* Ge₂Si (space group I4₁/amd): r2SCAN lattice parameter along the a axis 3.953 Å, c-axis length 16.73 Å, density ρ 4.404 g/cm^3, mean nearest-neighbor separation 2.405 Å, shortest distance between non-H atoms 2.405 Å
* InZr₂(10-10) (space group P6₃/mmc), film thickness 8.7 Å: r2SCAN+rVV10+SOC surface energy σ 2.02 J/m2
* ordered Cd₀.₆Hg₀.₄Se₀.₂Te₀.₈(11-20) (space group R3m), film thickness 9.1 Å: PBEsol ionization potential 5.18 eV
* Ta2Ni3 (space group P4/nmm), (100) surface, 9.4 Å film: PBEsol density of states N(E) averaged over approximately E_F ± 0.2 eV 0.871 states/eV per atom
* Zn₂Pd₂Ca(100) (space group I4/mmm), film thickness 6.1 Å: PBEsol surface energy σ 1.17 J/m2
* NiTi₂ (space group I4/mmm): PBEsol density of states N(E) averaged over approximately E_F ± 0.2 eV 0.754 states/eV per atom, Fermi velocity averaged over the Fermi surface 3.437 10⁵ m/s
* Cu₄O₃ (space group I4₁/amd), Li replacing Cu (Li_Cu) (4-fold site), sublattice concentration 1/16: r2SCAN lattice parameter along the a axis 5.786 Å, c-axis length 9.804 Å, average distance from the impurity site to the 4 nearest atoms 1.970 Å, ΔV/V (per-atom volumes) -1.033 %
* Ga₂ZnSSe₃ (space group P1), neutral missing Se atom (v_Se) (site 1 of 3), 35-atom simulation cell, with respect to the elemental phases: PET-OMat-S (machine-learned potential) defect formation energy 2.36 eV
* xenotime HoPO₄(110), film thickness 9.8 Å: PBEsol largest local spin magnetic moment μ_spin 3.883 Bohr magnetons
* ordered Al₀.₇₅Ga₀.₂₅As (space group P-43m): PET-MAD-S 1.6 (machine-learned potential) bulk modulus B_0 67 GPa
* TaAsO₅, (100) thin film, ≈10-Å-thick layer with the outermost O substituted by S, indices in the ordered crystal's lattice basis: LDA electron affinity 5.15 eV
* NiSrO₃ (space group R-3m): PBEsol magnetic moment 0.21 μB per atom
* CuPt₂SrSi₂(10-10) (space group P-3m1), film thickness 7.2 Å: HSE06 theoretical band gap 0.00 eV
* NiAs-type ScTe, B replacing Te (B_Te), dopant: B, 5.56%: r2SCAN density of states N(E) averaged over approximately E_F ± 0.4 eV 0.682 states/eV per atom
* Sn₄AuCo(10-10) (space group R-3m), film thickness 7.7 Å: r2SCAN surface energy σ 0.71 J/m2
* MgBeSn2P4 (space group I-4), Zn substituting for Mg, 1 in 4: r2SCAN energy of substitution 0.45 eV
* CoAg3Zn4 (space group P4/mmm), (110) surface, 6.0 Å film: PBEsol magnetic moment 0.12 μB per atom
* AlCl3, Sn substituting for Al in a sheet, 1 in 8: PBEsol ionization potential 5.76 eV
* Mo3S2Se4, neutral S vacancy (site 1 of 2) in a sheet, 27-atom cell: HSE06 thickness excluding van der Waals radii 3.393 Å, mean outward NN displacement Δr around the defect -0.015 Å, maximum host-atom displacement 0.069 Å
* Hf₂CSb(11-20) (space group P6₃/mmc), film thickness 8.4 Å: PET-OMat-S (machine-learned potential) surface energy σ 1.72 J/m2
* Cu₃Pt₄ (space group I4/mmm), Ni replacing Pt (Ni_Pt) (site 1 of 2), sublattice concentration 1/20: r2SCAN+SOC density of states N(E) averaged over approximately E_F ± 0.4 eV 0.834 states/eV per atom
* Ti5MoCu2 (space group I4/mmm), neutral Ti vacancy (next to 4 Cu, 2 Mo and 8 Ti), 32-atom cell: HSE06 density of states N(E) averaged over approximately E_F ± 0.4 eV 0.852 states/eV per atom
* MoCuO₄-III, W replacing Cu (W_Cu), sublattice concentration 1/4: r2SCAN (remark: not the ground state) density of states N(E) averaged over approximately E_F ± 0.4 eV 0.262 states/eV per atom, spin polarization near the Fermi level 16.66 %, total spin magnetic moment of the cell 0.801 Bohr magnetons, largest local spin magnetic moment μ_spin 0.388 Bohr magnetons
* NiTiP(001) (space group Pnma), film thickness 13.7 Å: PBEsol vacuum work function 3.84 eV